Simulation summary

Q: What does r2SCAN+rVV10 give for tetragonal Ag₂BiGeO₅ in P4/nmm, #129?
A: The E_f is -0.89 eV atom⁻¹.

Task: estimate the r2SCAN result for trigonal SrLa₂SnTe₂ in P-3m1, #164.
Answer: E_f -1.62 eV atom⁻¹

Q: What does r2SCAN give for monoclinic Co₆B in P2/c, #13?
A: The E_f is -0.04 eV atom⁻¹.

Q: What does r2SCAN+U give for orthorhombic NiFe₂O₄ in I2₁2₁2₁, #24?
A: The E_f is -1.58 eV atom⁻¹.
When NiFe2O4 (Fd-3m) is measured, the formation enthalpy is -1081.1 kJ/mol.